{"formula": "TlPm4Te3", "sg": "Cmmm", "xc": "r²SCAN+rVV10", "shear modulus [GPa]": 32, "Young's modulus [GPa]": 81}
{"formula": "ordered Ba0.5Ca0.5Hg", "sg": "Fm-3m, no. 225", "xc": "r2SCAN", "shear modulus [GPa]": 12, "Young's modulus [GPa]": 31}
{"formula": "MoSn2 intermetallic", "sg": "P6_222, no. 180", "xc": "r2SCAN", "shear modulus [GPa]": 76, "Young's modulus [GPa]": 191}
{"formula": "Pa15SbN16", "sg": "Im-3m, no. 229", "xc": "PBEsol", "shear modulus [GPa]": 80, "Young's modulus [GPa]": 213}
{"formula": "TlKGeTe5", "sg": "I4/mcm, no. 140", "xc": "r²SCAN+rVV10", "shear modulus [GPa]": 12, "Young's modulus [GPa]": 32}
{"formula": "MgZr2N (magnesium zirconium nitride)", "sg": "R-3m, no. 166", "xc": "r2SCAN", "shear modulus [GPa]": 41, "Young's modulus [GPa]": 107}
{"formula": "MgZn2Te3 (magnesium zinc telluride)", "sg": "Imm2, no. 44", "xc": "r²SCAN+rVV10", "shear modulus [GPa]": 20, "Young's modulus [GPa]": 52}
{"formula": "RbNdS2 (rubidium neodymium sulfide)", "sg": "R-3m, no. 166", "xc": "r²SCAN+rVV10", "shear modulus [GPa]": 27, "Young's modulus [GPa]": 68}
{"formula": "monoclinic barium orthotitanate", "xc": "r2SCAN", "shear modulus [GPa]": 32, "Young's modulus [GPa]": 82}
{"formula": "MnNiSi", "sg": "Pnma", "xc": "r2SCAN", "shear modulus [GPa]": 89, "Young's modulus [GPa]": 224}
{"formula": "Y2Pt7Al12", "sg": "P-6", "xc": "r2SCAN", "shear modulus [GPa]": 56, "Young's modulus [GPa]": 147}
{"formula": "ScGe3", "sg": "Cmcm", "xc": "r2SCAN", "shear modulus [GPa]": 61, "Young's modulus [GPa]": 149}
{"formula": "AuGa intermetallic", "sg": "Pnma, no. 62", "xc": "r2SCAN", "shear modulus [GPa]": 28, "Young's modulus [GPa]": 76}
{"formula": "ScTe", "sg": "P63/mmc", "xc": "r²SCAN+rVV10", "shear modulus [GPa]": 35, "Young's modulus [GPa]": 91}
{"formula": "ZrTi2Ge (zirconium titanium germanide)", "sg": "P4_2/n, no. 86", "xc": "r2SCAN", "shear modulus [GPa]": 61, "Young's modulus [GPa]": 157}
{"formula": "CdZr(AsO4)2", "sg": "C2/m", "xc": "r²SCAN+rVV10", "shear modulus [GPa]": 38, "Young's modulus [GPa]": 96}